Compound; Symmetry; Case; Method; Remark; Result
hexagonal La2O3; P-3m1; +3% shear strain between [1-100] and [0001]; optB88-vdW; doubtful; hole mass (harmonic mean over directions) 1.639 m_e
IrOBr; Pmmn; -; r²SCAN-L; -; theoretical band gap 0.30 eV
MnHgF2; C2/m; +2% biaxial strain in the (001) plane; HSE; -; net moment 0.00 μB/atom
Al2Co; I41/amd; -; r²SCAN; -; density of states within about 0.2 eV of the Fermi level 0.523 states/eV per atom
AgSc4AlSe8; P-42m; -; DFT-LDA; -; hole mass (harmonic mean over directions) 1.158 m_e
Ga2Si2S5O; Cm; -; GGA-PBEsol; -; energy of formation -0.77 eV/atom
Hg3Zn2S5; I-4m2; -; HSE; -; "theoretical smallest direct gap 1.255 eV; median energy of the optical transitions 5.968 eV"
ZnBi2PbO6; R3; -; GGA-PBEsol; -; volume 14.1 Å³/atom
AgCuHgGeSe4; Ama2; -; OFR2; -; density of states within about 0.4 eV of the Fermi level 0.415 states/eV per atom
V4Mn5; I4/mmm; -; r²SCAN; -; "lattice constant a 8.544 Å; lattice constant c 2.852 Å; density 7.633 g/cm³; mean distance to the nearest neighbour 2.451 Å; shortest distance from V to its first shell of neighbours 2.448 Å; longest distance from V to its first shell of neighbours 2.506 Å"
CrMn2Pd; Fm-3m; -; r²SCAN; -; net moment 3.10 μB/atom
Ca2Ni3CuGaSi; P3m1; -; GGA-PBEsol; -; "elastic constant C33 105.5 GPa; elastic constant C44 20.27 GPa; Poisson's ratio (Hill average) 0.278; longitudinal speed of sound in a polycrystal 5.082 km/s; transverse speed of sound in a polycrystal 2.820 km/s; elastic Debye temperature 362.4 K"